First-principles data

Compound & Space group & Functional & Electronic permittivity & Refractive index & Birefringence & Reflectance below the gap & Electronic polarisability [Å³ per formula unit] \\
\hline
VMnO4 & Imma & HSE06 & 5.66 & 2.38 & 0.583 & 0.167 & 9.20 \\